Simulation summary

1. NaTbO2 (space group I41/amd), element: Na, temperature: 1200, vacancies: 2: PET-OMat, by classical dynamics log10 of Na's tracer diffusion coefficient (or its upper limit) at 1200 K with 2% of its sites empty, in dynamics under a universal potential -7.62 cm²/s, log10 of Na's ionic conductivity (or its upper limit) at 1200 K with 2% of its sites empty, in dynamics under a universal potential -2.99 S/cm, activation energy of Na's diffusion with 2% of its sites empty, in dynamics under a universal potential 0.87 eV